First-principles data

When Al5GaInPAs6 in Cm is calculated with GGA-PBE, the energy of mixing from In2Al5PAs6 and Ga2Al5PAs6 in the P1 structure is 1.629 meV/atom and the hole mass (harmonic mean over directions) is 0.213 m_e.